Simulation summary

At the HSE12s level, Ca$_2$MgIn$_6$(11-20) surface in P-3m1, no. 164 (9.6 Å thin film) shows an E$_{vac}$ − E$_F$ of 3.93 eV.
According to HSE06, NiCu$_2$Sn$_4$(010) surface in C2/m, no. 12 (8.2 Å thin film) has an E$_{vac}$ − E$_F$ of 4.53 eV.
According to r2SCAN, ordered Ta$_{0.5}$Nb$_{0.5}$N(11-20) surface in P-6m2, no. 187 (4.4 Å thin film) has an E$_{vac}$ − E$_F$ of 4.14 eV.
At the r2SCAN+D3(BJ) level, Ti$_2$Ag(100) surface in I4/mmm, no. 139 (5.8 Å thin film) shows an E$_{vac}$ − E$_F$ of 3.61 eV.
According to r2SCAN, MgPt$_2$Zn$_2$Ga$_2$(11-20) surface in R-3m, no. 166 (10.8 Å thin film) has an E$_{vac}$ − E$_F$ of 4.57 eV.
At the HSE06 level, Mg$_3$Au$_2$In(110) surface in Pmc2$_1$, no. 26 (11.9 Å thin film) shows an E$_{vac}$ − E$_F$ of 3.83 eV.
At the PBEsol level, ThCd$_2$(11-20) surface in P6/mmm, no. 191 (5.0 Å thin film) shows an E$_{vac}$ − E$_F$ of 4.00 eV.
According to r2SCAN+SOC, RuPdAs(110) surface in F-43m, no. 216 (8.1 Å thin film) has an E$_{vac}$ − E$_F$ of 4.66 eV.
At the mBEEF level, BaSrRhGe(11-20) surface in R3m, no. 160 (6.5 Å thin film) shows an E$_{vac}$ − E$_F$ of 2.58 eV.
According to LDA, LaSc$_2$Al$_3$(110) surface in P4/mmm, no. 123 (9.8 Å thin film) has an E$_{vac}$ − E$_F$ of 3.31 eV.
At the HSE06 level, SrRu$_2$SiP(100) surface in I4mm, no. 107 (4.1 Å thin film) shows an E$_{vac}$ − E$_F$ of 3.92 eV.
At the PBEsol level, Ba$_6$PdAg$_5$(100) surface in Cmmm, no. 65 (8.4 Å thin film) shows an E$_{vac}$ − E$_F$ of 2.46 eV.
At the PBEsol level, Y$_2$FeCo$_3$(10-10) surface in P6$_3$/mmc, no. 194 (8.8 Å thin film) shows an E$_{vac}$ − E$_F$ of 2.92 eV.
At the PBEsol level, Mg$_3$PtPd$_2$Ga$_3$(10-10) surface in P-62m, no. 189 (12.0 Å thin film) shows an E$_{vac}$ − E$_F$ of 4.06 eV.
According to PBEsol, CrB-type YGe(110) surface (15.8 Å thin film) has an E$_{vac}$ − E$_F$ of 2.43 eV.
At the OFR2 level, the (001) surface of Y2Ta2C3 in C2/m (16.3 Å film) shows an E$_{vac}$ − E$_F$ of 3.84 eV.